Simulation summary

1. La$_{2}$Ru$_{4}$IrB$_{4}$ [Fmmm, #69]: DFT-r2SCAN absorption of a small sphere in water (400 to 700 nm) 13 μm²/μm³, absorption of a small sphere in water (700 to 1350 nm) 7.0 μm²/μm³
2. Y$_{3}$IrPt$_{2}$Zn$_{3}$ [P$\bar{6}$2m, #189]: DFT-r2SCAN absorption of a small sphere in water (400 to 700 nm) 19 μm²/μm³, absorption of a small sphere in water (700 to 1350 nm) 4.9 μm²/μm³